Calculated properties

formula, symmetry, theory, frequency ω of the strongest infrared-active mode [cm⁻¹], intensity of the strongest infrared line [km/mol], infrared intensity sum [km/mol], max. polar LO freq. [cm⁻¹]
ZnAlPSe, R3m, DFT (r2SCAN), 437, 737, 1390, 473
full-Heusler Ba2AuSb, -, r2SCAN+rVV10 and r2SCAN, 103, 793, 815, 130
BiGa2S4, P4/nnc, DFT (r2SCAN), 326, 898, 2878, 396
Na2PdO3, C2/m, DFT (r2SCAN), 490, 656, 2421, 599
GdTaO4, I4_1/a, r2SCAN and HSE06, 643, 2658, 5645, 820
AgB3O5, Pna2_1, DFT (r2SCAN), 992, 1467, 8483, 1485
ruarsite (RuAsS), P2_1/c, DFT (r2SCAN), 261, 330, 1578, 444
orthorhombic CuNb2O6, -, PBEsol+U, 679, 1778, 12417, 901
Mg2Ga2Te5, P-3m1, r2SCAN+rVV10 and r2SCAN, 204, 1232, 2399, 264
Be3Mn4Si3O12Se, P-43n, r2SCAN+U and HSE06, 912, 4378, 16104, 1021
La4Ge3S12, R3c, DFT (r2SCAN), 231, 1095, 8252, 422
Sr2SeS, R-3m, r2SCAN+rVV10 and r2SCAN, 185, 556, 1097, 269
Y3MgAlS7, P6_3, DFT (r2SCAN), 257, 1044, 6496, 499
SrCaP2, P-62m, r2SCAN+rVV10 and r2SCAN, 240, 381, 1286, 307
Sn2SeS3, Cm, r2SCAN+rVV10 and r2SCAN, 201, 881, 2233, 343
SrGeS2, Pm, DFT (r2SCAN), 125, 933, 1834, 380
Fe2P-type BaI2, -, r2SCAN+rVV10 and r2SCAN, 101, 78.4, 246, 130
berlinite (AlPO4), -, DFT (r2SCAN), 1098, 1569, 4490, 1245
YAgOS, Pcca, DFT (r2SCAN), 374, 674, 2728, 585
BaAuF4, I4/mcm, r2SCAN and HSE06, 384, 399, 1263, 475
Gd2O3, Ia-3, DFT (PBEsol), 259, 1679, 4223, 568
SrNi3(CO3)4, R32, r2SCAN+U and HSE06, 1390, 7652, 15846, 1619
V2SiO4, Fd-3m, r2SCAN+U and HSE06, 835, 3102, 4824, 946
YAlO3, Cmcm, DFT (r2SCAN), 331, 404, 3634, 943
CsC2N5, C2/c, DFT (r2SCAN), 2296, 204, 487, 2301
Bi3TiSbO9, P2_1, DFT (r2SCAN), 251, 1493, 16860, 841
Mg2AuInSe4, I-42m, r2SCAN+rVV10 and r2SCAN, 287, 517, 1776, 316
Cs3NiF7, P4/mbm, r2SCAN+U, 635, 641, 1587, 662
SrPtWO6, P312, DFT (r2SCAN), 487, 4713, 7761, 705
Ag2GaBO4, I-4, DFT (r2SCAN), 844, 2871, 5980, 954
RbMnO2, P-1, r2SCAN+U and HSE06, 470, 739, 2054, 693
hexagonal LaPO4, -, DFT (r2SCAN), 993, 1890, 4754, 1139